Calculations on a neutral N monovacancy (V_N) (site 5 of 6) in Al6 N8 Si1 Zn1 (space group No. 6) (32-atom host supercell) with PBE yield a net μ_spin per cell of 1 Bohr magnetons and a highest spin moment of any atom of 0.073 Bohr magnetons.
Calculations on TiFeO3 (space group R32) with MACE-MPA-0 (machine-learned potential) yield an elastic constant C44 of 25.62 GPa, a Voigt-Reuss-Hill Poisson ratio ν_VRH of 0.417, a longitudinal wave velocity of the polycrystalline aggregate of 6.669 km/s, a speed of sound (shear waves, polycrystal) of 2.519 km/s and a θ_D from elastic constants of 382.4 K.
With PBEsol, we obtain for a (0001)-oriented hexagonal NbSi2 surface (t_film = 10.9 Å) a vacuum work function of 4.1 eV. As measured, NbSi2 (P6222) has a work function of 4.34 eV.
With r2SCAN, we obtain for Cu6PtNi (space group P-6m2) a crystal density of 11.04 g/cc, an average nearest-neighbor distance of 2.536 Å, an a of 5.139 Å, a c-axis length of 4.177 Å and a Cu–neighbour distance averaged over the 12 closest atoms of 2.565 Å.
With LDA, we obtain for fcc Ca (space group No. 225) a DOS near E_F (about ±0.4 eV) of 1.222 states/eV per atom, a polarization-averaged intraband plasma energy of 4.065 eV and a bulk resistivity × MFP, directional mean of 11.56 10⁻¹⁶ Ω m².
With MACE-MPA-0 (machine-learned potential), we obtain for ordered PbSe0.5Te0.5 (space group No. 166) a cell volume per atom of 33 A^3/atom.
Calculations on a 2D slab of Mo1 S1 Se1 (space group No. 62) (3 monolayers) with LDA yield an electron affinity χ of 4.4 eV.
Calculations on ordered Mg0.5Zn0.5Sn0.5Ge0.5O3 (space group No. 146) with HSE06@PBE yield a calculated maximum gap around the Fermi energy of 4.198 eV and a calculated energy of the lowest unoccupied state relative to the highest occupied state of 4.198 eV.
Calculations on Co1 Li1 Na1 O4 Ti1 (space group No. 8) with PBEsol (remark: doubtful: it includes the strain energy of another functional's geometry) yield a formation energy per atom of -2.2 eV/atom.
Calculations on a (010)-oriented O3 Pb1 S1 surface (space group No. 11) (t_film = 8.1 Å) with PBE yield an ionization potential (IP) of 6.1 eV.
With HSE06@PBE, we obtain for a neutral F monovacancy (V_F) in cubic RbMgF3 (35-atom host supercell) a calculated maximum gap around the Fermi energy of 6.612 eV, a calculated energy of the lowest unoccupied state relative to the highest occupied state of 1.523 eV, a net μ_spin per cell of 1 Bohr magnetons and a highest spin moment of any atom of 0.039 Bohr magnetons.
Calculations on Ag1 K1 Li2 Nb2 O12 Ta2 (space group No. 146) with MACE-MPA-0 (machine-learned potential) (remark: doubtful: the cell and its end members may not have kept one structure) yield a ΔE_mix vs. R3 AgLiTaNbO6 and R3 KLiTaNbO6 of 7.917 meV/atom.
With LDA+SOC, we obtain for a 2D slab of Pt1 S2 (space group No. 164) (2 monolayers) an ionization potential (IP) of 5.7 eV.
Calculations on a (110)-oriented Si surface (space group No. 206) (d_slab = 14.1 Å, hydrogen termination) with PBE yield a surface energy referenced to the bulk and molecular H2 of 0.099 J/m2.
With HSE06+D3(BJ)-ATM, we obtain for B1 P1 (space group No. 119) (+1.5% biaxial strain in the (001) plane) a calculated maximum gap around the Fermi energy of 1.682 eV and a calculated energy of the lowest unoccupied state relative to the highest occupied state of 1.682 eV. In experiments on unstrained B1 P1 (zinc blende, F-43m), the band gap is 2.0 eV.
With PET-OMat-S (machine-learned potential), we obtain for a (010)-oriented MnP-type PtGe surface (space group No. 62) (t_film = 5.6 Å) a γ_surf of 1.0 J/m2.